1. the reaction CH3N* → CH3* + N* on Si-terminated MnP-type RhSi(011) (axes b < a < c): harmonic transition-state theory on r2SCAN+rVV10//rev-vdW-DF2 (remark: the same calculation in rev-vdW-DF2 missed its lab check on barriers) log₁₀ of the forward rate constant kf (s⁻¹) at 200 °C -10.1, log₁₀ of the forward rate constant kf (s⁻¹) at 300 °C -6.1, log₁₀ of the forward rate constant kf (s⁻¹) at 400 °C -3.2, log10 of the reverse rate coefficient in s⁻¹ per surface site at 300 °C, for unit coverages of the reacting species -7.8
2. the reaction CH3NH2* → CH3NH* + H* on Si-terminated TiSi(210) (axes b < c < a): harmonic transition-state theory on RPBE//rev-vdW-DF2 log₁₀ of the forward rate constant kf (s⁻¹) at 200 °C 1.3, log₁₀ of the forward rate constant kf (s⁻¹) at 300 °C 3.3, log₁₀ of the forward rate constant kf (s⁻¹) at 400 °C 4.7, log10 of the reverse rate coefficient in s⁻¹ per surface site at 300 °C, for unit coverages of the reacting species 6.8, log10 of the reactive sticking probability at 300 °C -7.0
3. the reaction (Cp)* + O* → cyclo[CCHCHCHCH]* + OH* on Co(0001): harmonic transition-state theory on RPBE//rev-vdW-DF2 log10 of the forward rate constant in s⁻¹ at 200 °C, per site at unit coverages -0.8, log10 of the forward rate constant in s⁻¹ at 300 °C, per site at unit coverages 1.6, log10 of the forward rate constant in s⁻¹ at 400 °C, per site at unit coverages 3.3, log10 of the reverse rate coefficient in s⁻¹ per surface site at 300 °C, for unit coverages of the reacting species 9.2
4. the reaction HCOOH* → COOH* + H* on Ru(0001) precovered with 1.3 (EtCp) per nm², 1.59 nm² cell: harmonic transition-state theory on optB88-vdW//rev-vdW-DF2 (remark: the same calculation in rev-vdW-DF2 missed its lab check on clean surfaces' barriers) log₁₀ of the forward rate constant kf (s⁻¹) at 200 °C 10.4, log₁₀ of the forward rate constant kf (s⁻¹) at 300 °C 10.7, log₁₀ of the forward rate constant kf (s⁻¹) at 400 °C 10.9, log10 of the reverse rate coefficient in s⁻¹ per surface site at 300 °C, for unit coverages of the reacting species 3.3